Ni(CH3C(O)CHC(CH2)O)(acac) adsorbed on Si-terminated NiSi2(111) (acac: acetylacetonate) was studied in rev-vdW-DF2 (remark: some starts fell apart, so it may be short-lived), where its shortest Ni–Si bond length between adsorbate and surface equals 2.33 angstrom, its shortest C–Si bond length between adsorbate and surface equals 1.97 angstrom, its shortest O–Si bond length between adsorbate and surface equals 1.68 angstrom, its maximum C–C bond distance in the adsorbate equals 1.51 angstrom, its d_max(Ni-O) within the adsorbate equals 1.93 angstrom and its d_max(C-O) within the adsorbate equals 1.38 angstrom.

NiI adsorbed on Ni/Si-terminated NiSi(010) (axes b < a < c) was studied in rev-vdW-DF2, where its shortest Ni–Si bond length between adsorbate and surface equals 2.19 angstrom, its shortest bond from adsorbate Ni to surface Ni equals 2.48 angstrom, its shortest I–Ni bond length between adsorbate and surface equals 2.70 angstrom and its nickel–iodine bond length in the adsorbate equals 2.52 angstrom.